First-principles data

α-GeTe by r²SCAN0, Reuss's bound, as under hydrostatic pressure => bulk elastic modulus 26 GPa [expt.: bulk modulus = 49.9 GPa]
ordered Mg0.5Zn0.5SnAs2 (I-4, #82) by r²SCAN+rVV10 => square root of the per-axis mean-square displacement (MSD) of Mg at 298 K 0.117 Å, square root of the per-axis mean-square displacement (MSD) of Zn at 298 K 0.118 Å, square root of the per-axis mean-square displacement (MSD) of Sn at 298 K 0.101 Å, square root of the per-axis mean-square displacement (MSD) of As at 298 K 0.102 Å
kyanite-type Al2GeO5 (P-1, #2), Co_Al center, Wyckoff position 2i (0.04, 0.32, 0.3), at the chemical potential limit that most favours the defect by r²SCAN with HSE06 band edges => defect formation energy at the valence band maximum (q = +2) -0.75 eV, defect formation energy at the valence band maximum (q = +1) -1.30 eV, defect formation energy at the valence band maximum (q = 0) 0.19 eV
Au2 Ca1 Y1 (P4/mmm, #123) by DFT (r2SCAN) => Au-site Vzz -9.20 ×10²¹ V/m², quadrupole asymmetry parameter for gold 0.64, magnitude of the Au quadrupole coupling constant 122 MHz, highest pure quadrupole resonance frequency of gold 64.9 MHz
Au1 Sn2 Te1 (R-3m, #166) by r²SCAN+rVV10 => Au-site Vzz 1.99 ×10²¹ V/m², quadrupole asymmetry parameter for gold 0.00, magnitude of the Au quadrupole coupling constant 26.3 MHz, highest pure quadrupole resonance frequency of gold 13.1 MHz
Hf1 Se1 Si1 (P4/nmm, #129), mobile electrons by HSE06 with spin–orbit coupling => S at carrier concentration 1e+18 cm⁻³ and T = 900 K -2 μV/K, S at carrier concentration 1e+19 cm⁻³ and T = 900 K -2 μV/K, S at carrier concentration 1e+21 cm⁻³ and T = 900 K -4 μV/K
Ga7 Ir1 La2 (P-4m2, #115), Mössbauer signal from 193Ir nuclei by DFT (r2SCAN) => quadrupole splitting (QS) at the Ir site -2.33 mm/s, Ir-site Vzz -15.1 ×10²¹ V/m², quadrupole asymmetry parameter for iridium 0.00
Ca2GeO4 (Pnma), Sb on Ge's site by DD-RSH-CAM => zero-phonon transition energy for hole capture by the q = 0 defect 5.26 eV, relaxation energy for hole capture in charge state 0 1.88 eV, average vibrational quantum for hole capture by a center of charge 0 60 meV, lower bound on the Huang–Rhys factor S for hole capture in charge state 0 31.5, crossing-point barrier for nonradiative multiphonon hole capture by the center in charge state 0 1.53 eV, emission peak energy for radiative hole capture in charge state 0 3.39 eV
Bi(0001) on CaO(110) (rock salt structure) by r²SCAN+rVV10 (remark: this method failed a lab check: a work of adhesion's change between two substrates) => contact angle 33 degrees
Ir1 Sn2 Y2 (C2/m, #12), Mössbauer signal from 193Ir nuclei by DFT (r2SCAN) => quadrupole splitting (QS) at the Ir site 2.28 mm/s, Ir-site Vzz 13.7 ×10²¹ V/m², quadrupole asymmetry parameter for iridium 0.70
Ga1 Ge1 La1 Y1 (Amm2, #38) by DFT (r2SCAN) => Ga-site Vzz -5.65 ×10²¹ V/m², quadrupole asymmetry parameter for gallium 0.81, magnitude of the Ga quadrupole coupling constant 23.4 MHz, highest pure quadrupole resonance frequency of gallium 12.9 MHz, Ge-site Vzz 4.91 ×10²¹ V/m², quadrupole asymmetry parameter for germanium 0.95
Ag1 As2 In3 S2 (P-4m2, #115) by HSE06 with spin–orbit coupling => intrinsic S at 600 K -444 μV/K, intrinsic S at 900 K -296 μV/K
C16H13Cl2P (P-1) by r²SCAN+rVV10 shifted to the HSE06 gap => calculated absorption onset energy minus bandgap 0.27 eV
Cu2 Mg1 S8 Sn3 (R-3m, #166) by HSE06 with spin–orbit coupling => intrinsic Saa(900 K) -335 μV/K, c-axis Seebeck coefficient αc (undoped, T = 900 K) -512 μV/K
C14H13AuCl2N4O2 (P-1), 197Au Mössbauer spectrum by r²SCAN+rVV10 => quadrupole splitting (QS) at the Au site -1.32 mm/s, Au-site Vzz -11.1 ×10²¹ V/m², quadrupole asymmetry parameter for gold 0.89
Fe1 Mn1 Nb1 Ti1 (P4mm, #99) by DFT (r2SCAN) => energy above the hull (EAH) 61 meV/atom